First-principles data

| Crystal | Case | Functional | Remark | Permeation barrier (highest point on the lowest-barrier path through the glass, relative to the free gas) [eV] | Migration barrier from the lowest-energy site to the highest saddle point on the most favorable path through the glass [eV] |
|---|---|---|---|---|---|
| a-SiO2 after densification | one NO molecule, passing through a ring of 9 Si and 9 O at one periodic cell's bottleneck, centred 2.04 Å from the nearest atom of the undisturbed structure, closest contact 2.23 Å between N of the gas and O of the glass | PBE0-D3(BJ) on r2SCAN+rVV10 geometries | not checked against measurements; the glass is a bond-switching model; the search can miss sites where the gas takes an electron or reacts | 1.72 | 1.74 |